ZrSi6C4Ge3 in R3m
functional: DFT (LDA)
cell volume per atom: 14.3 Å³ per atom

Na2InScF6 in Fm-3m
functional: PET-MAD-S 1.6 (machine-learned potential)
frequency of the lowest Γ-point optical mode (negative values denote imaginary frequencies): -131.9 cm-1